Calculated properties

r²SCAN gives 3R-lithium titanium disulfide (No. 166) an average QTAIM charge of Li of 0.90 e, an average QTAIM charge of Ti of 1.73 e and an average QTAIM charge of S of -1.32 e.
r2SCAN+rVV10 gives CsCdScSe3 (P21/m) an average QTAIM charge of Cs of 0.80 e, an average QTAIM charge of Cd of 0.67 e, an average QTAIM charge of Sc of 1.81 e and an average QTAIM charge of Se of -1.10 e.
r²SCAN gives K<sub>2</sub>GeS<sub>6</sub>O<sub>21</sub> (No. 147) an average QTAIM charge of K of 0.93 e, an average QTAIM charge of Ge of 2.67 e, an average QTAIM charge of S of 3.98 e and an average QTAIM charge of O of -1.35 e.
r2SCAN+U gives AgNi2F6 (P42/mnm) an average QTAIM charge of Ag of 1.28 e, an average QTAIM charge of Ni of 1.52 e and an average QTAIM charge of F of -0.72 e.
r²SCAN predicts that La<sub>3</sub>Fe<sub>2</sub>Sn<sub>7</sub> (No. 65) has an average QTAIM charge of La of 1.42 e, an average QTAIM charge of Fe of -0.18 e and an average QTAIM charge of Sn of -0.56 e.
r²SCAN gives W2Co3Rh3 (P-6m2) an average QTAIM charge of W of 0.91 e, an average QTAIM charge of Co of -0.04 e and an average QTAIM charge of Rh of -0.57 e.
r2SCAN+U+rVV10 predicts that MnSeO<sub>4</sub>·5H<sub>2</sub>O (No. 2) has an average QTAIM charge of Mn of 1.63 e, an average QTAIM charge of H of 0.64 e, an average QTAIM charge of Se of 2.97 e and an average QTAIM charge of O of -1.22 e.
r2SCAN+rVV10 predicts that Cl2 I4 Rb2 Ti1 (C2/m, monoclinic) has an average QTAIM charge of Rb of 0.85 e, an average QTAIM charge of Ti of 1.88 e, an average QTAIM charge of I of -0.57 e and an average QTAIM charge of Cl of -0.66 e.
r2SCAN+rVV10 gives Sb<sub>2</sub>Se (No. 12) an average QTAIM charge of Sb of 0.32 e and an average QTAIM charge of Se of -0.64 e.
r²SCAN gives MgTa<sub>2</sub>Ir<sub>3</sub>Sb<sub>3</sub> (No. 9) an average QTAIM charge of Mg of 1.64 e, an average QTAIM charge of Ta of 1.54 e, an average QTAIM charge of Ir of -1.68 e and an average QTAIM charge of Sb of 0.11 e.
r²SCAN gives LaFeIrGe<sub>2</sub> (No. 119) an average QTAIM charge of La of 1.55 e, an average QTAIM charge of Fe of 0.39 e, an average QTAIM charge of Ir of -1.14 e and an average QTAIM charge of Ge of -0.40 e.
r²SCAN predicts that SrCaZnSn (No. 216) has an average QTAIM charge of Sr of 1.29 e, an average QTAIM charge of Ca of 1.34 e, an average QTAIM charge of Zn of -0.74 e and an average QTAIM charge of Sn of -1.89 e.
r²SCAN predicts that Fe<sub>3</sub>RhAl<sub>4</sub> (No. 123) has an average QTAIM charge of Fe of -1.43 e, an average QTAIM charge of Rh of -2.23 e and an average QTAIM charge of Al of 1.63 e.
r²SCAN predicts that Hf<sub>3</sub>Zr<sub>3</sub>PtBi<sub>2</sub> (No. 189) has an average QTAIM charge of Hf of 1.07 e, an average QTAIM charge of Zr of 1.00 e, an average QTAIM charge of Pt of -2.80 e and an average QTAIM charge of Bi of -1.71 e.
r²SCAN gives barium orthotellurate (Ba<sub>3</sub>TeO<sub>6</sub>) (No. 14) an average QTAIM charge of Ba of 1.59 e, an average QTAIM charge of Te of 3.39 e and an average QTAIM charge of O of -1.36 e.
r²SCAN gives Sr<sub>2</sub>Pd<sub>4</sub>GaGe<sub>3</sub> (No. 115) an average QTAIM charge of Sr of 1.41 e, an average QTAIM charge of Pd of -0.73 e, an average QTAIM charge of Ga of 0.26 e and an average QTAIM charge of Ge of -0.05 e.